DFT results

Crystal & Space group & System & Functional & Remark & Result \\
\hline
isolated Mo adatom on Cl-covered Si(111) (Cl bound 1:1 to the top-layer Si atoms) & - & - & r2SCAN+rVV10 & - & adatom–Si bond length (shortest) at the most stable site 2.38 angstrom; adsorption height at the most stable site, measured from the clean surface's topmost atom -1.35 angstrom; adatom local spin magnetic moment, magnitude, by Hirshfeld analysis at the energetically most favourable site 0.00 μB \\
gaseous TaHCl2⁺ & - & doublet, cation of: dichlorohydridotantalum & ωB97X-D3(BJ) & - & net atomic charge of tantalum in the Hirshfeld scheme 0.92 e; net atomic charge of hydrogen in the Hirshfeld scheme -0.06 e; Hirshfeld charge per Cl atom 0.07 e; Hirshfeld spin population on the Ta atom 0.97; Hirshfeld spin population on the H atom 0.00; Hirshfeld spin population ρ_spin of each Cl 0.01 \\
a 5-layer stack of WS2 in AbA BcB AbA BcB CaC stacking & - & sites lettered from the bottom, anions in capitals & optB86b-vdW & not checked against measurements & vertical distance between the adjacent surface atomic planes of layers 1 and 2, counted from the bottom 3.067 angstrom; vertical distance between the adjacent surface atomic planes of layers 2 and 3, counted from the bottom 3.066 angstrom; vertical distance between the adjacent surface atomic planes of layers 3 and 4, counted from the bottom 3.066 angstrom; vertical distance between the adjacent surface atomic planes of layers 4 and 5, counted from the bottom 3.067 angstrom \\
SiO2(101) surface (α-cristobalite) bearing 4.9 OH/nm² as single silanols & - & reaction O-AlMe2* + H → O-AlMe(CH2)* + H2 (hydrogen abstraction by a radical; following O-H* + AlMe3 → O-AlMe2* + CH4; the grafted Al is bonded to one O and one OH of the surface), 1.63 nm² cell & rev-vdW-DF2//r2SCAN+rVV10 & not checked against measurements & adsorption energy before reaction, E(adsorbed) − E(separated) -0.11 eV; energy of reaction between isolated reactants and isolated products -0.29 eV; reaction energy from separated reactants to adsorbed products, before desorption -0.35 eV; energy cost of desorbing the gaseous product from the surface 0.06 eV \\
bare W(110) & - & reaction [C2H6N]* + HfI4 → I* + [C2H6N]HfI3 at a full inhibitor layer of bis(dimethylamino)dimethylsilane (bound by SiMe2(NMe2)2 → SiC4H12N* + C2H6N*; 1.3 per nm²), 1.48 nm² cell & r2SCAN+rVV10 & not checked against measurements; an unconfirmed saddle & TS energy relative to separated reactants 0.11 eV; surface reaction barrier starting from the adsorbed state 0.70 eV \\
phi-AgIn2 & I4/mcm & - & RPBE & not checked against measurements & resistivity–mean free path product for transport along a, constant-λ approximation 9.97 ×10⁻¹⁶ Ω m²; ρ₀λ product along c (constant mean free path approximation) 11.2 ×10⁻¹⁶ Ω m²; orientation-averaged ρ₀λ figure of merit in the constant-mean-free-path approximation 10.3 ×10⁻¹⁶ Ω m² \\
lone Re atom on a substrate-free h-BN monolayer having a divacancy & - & - & rev-vdW-DF2 on r2SCAN+rVV10 geometries & the same calculation in r2SCAN+rVV10 missed its lab check; a second code binds it more weakly & depth of the deepest binding site below the free-atom energy (positive if bound) 8.71 eV; penetration transition-state energy vs. free atom -7.56 eV \\
clean Mo(110) surface & - & reaction [C5H4N]* + Mo(NtBu)2(NMe2)2 → NMe2* + [C5H4N]Mo(NtBu)2(NMe2)* (Mo(NtBu)2(NMe2)2 = bis(tert-butylimido)bis(dimethylamido)molybdenum) at a full inhibitor layer of pyridine (bound by pyridine → C5H4N* + ½ H2; 4.6 per nm²), less one molecule per cell,, 1.54 nm² cell, gas at 10 Pa & transition-state theory on r2SCAN+rVV10 & not checked against measurements; from a constrained structure, not a true saddle; its electronic state is in doubt; with estimated vibrations & log10(ν / s⁻¹) of the reaction out of the adsorbed state at 250 °C 9.5; log10 of the forward rate constant from the adsorbed state (s⁻¹) at 250 °C -6.4 \\
Ge (Fd-3m) substitutionally doped with 1.4×10²¹ cm⁻³ Ga (3.12 at.%) & - & periodic array of neutral dopants, at the undoped r2SCAN lattice, no spin-orbit coupling, conduction band edge taken at L & HSE06 on r2SCAN geometries & not checked against measurements & change in VBM energy due to doping, with the host atom cores as reference 0.154 eV; spectral weight retained by the valence band edge 98 %; Ga-projected weight of the valence-band edge 4.0 %; doping-induced conduction band edge shift (aligned at the host cores) 0.103 eV; unfolded spectral weight of the conduction band minimum 97 %; atom-projected weight of Ga at the conduction band edge E_C 2.2 % \\
rupture of the silicon–carbon bond of the low-k organosilicate model compound Si(OH)F2-CH3 by the OH⁻ anion in an aqueous medium & - & 3 further explicit waters, etchant at 1 mol/L, associative path & ωB97M-V/SMD//B3LYP-D4 & this method missed its lab check & Gibbs free energy of the reactant complex relative to the separated reactants at 25 °C -22.9 kJ/mol; free energy of TS1 with respect to the isolated reactants at 25 °C (Si–O formation with 2 H transfers) 37.4 kJ/mol; Gibbs energy of the addition intermediate at 25 °C measured from the isolated reactants -29.2 kJ/mol; free energy of the second transition state (Si–C bond breaking, 2 hydrogen transfers) with respect to the isolated reactants at 25 °C 122.1 kJ/mol; free energy of the product complex with respect to the isolated reactants at 25 °C -134.6 kJ/mol \\
W_1 on clean GaAs(110) & - & including any reaction with the surface & PBEsol & the same calculation in r2SCAN+rVV10 missed its lab check; it reacts with the surface, and a lower structure may well be missing & energy gain on adsorption of an isolated atom, E(slab) + E(free atom) − E(adatom/slab) 4.95 eV \\
CNb & Fm-3m & Co diffusion by exchange with a vacancy, on Nb's site, paired with a vacancy of Nb & optB86b-vdW on r2SCAN geometries & - & magnetic moment of Co at the transition state 0.23 μB \\